First-principles data

TbScS3 [Pnma] was studied in HSE06 (remark: 4f levels left out), where its theoretical E_g (direct) equals 2.91 eV.